Calculated properties

Compound  Space group  Case  Functional  Remark  Result
Mn5Si3  P63/mcm, hexagonal  +1% biaxial strain in the (0001) plane  revTPSS  doubtful: the average over energy may be far from the value at the Fermi level itself, and can even change the other way  density of states within about 0.4 eV of the Fermi level 1.068 states/eV per atom
TaTi5O12  C2/m  -  DFT (r2SCAN)  -  density of states within about 0.4 eV of the Fermi level 0.478 states/eV per atom
MgCr5Te8  F-43m, cubic  -  hybrid DFT (HSE06)  -  density of states within about 0.4 eV of the Fermi level 0.182 states/eV per atom; spin polarisation near the Fermi level 86.33 %; largest spin moment on one atom 3.893 μB
NbSnPt2S8  P2/m, monoclinic  -  hybrid DFT (HSE06)  -  density of states within about 0.4 eV of the Fermi level 0.157 states/eV per atom